{"compound": "bixbyite In2O3", "space_group": "Ia-3", "system": "Si on In's site next to interstitial O, charge 0, spin 1/2, on the In site with 6 O at a mean 2.19 Å, about C1 symmetry, nucleus: In with 6 O at 2.09 to 2.29 Å, 2.25 Å from the atom with the most spin", "method": "PBEsol on HSE06 geometries", "remark": "this charge is never the stable one", "quadrupole coupling eQVzz/h of ¹¹⁵In [MHz]": -158, "net spin on the atom (in its Voronoi cell) [electrons]": -0.005}